Simulation summary

We ran HSE06 on (C4H4N2)(C4H4O4) [P-1] and found that its calculated minimum vertical gap between the valence and conduction bands is 4.45 eV and its calculated energy gap including spin-orbit interaction is 4.40 eV.
When La3Al3Sn2 [Cmcm] is calculated with r2SCAN, the DOS(EF) is 0.54 per eV per atom.